Computed values

1. (010) Ge3SiC surface (Cm), 5.5 Å thick: optB88-vdW ionization energy 4.77 eV
2. PbO2, (110) surface slab, ≈9 Å thick, O → Se substitution at the outermost O sites: DFT (r2SCAN) ionization energy 6.59 eV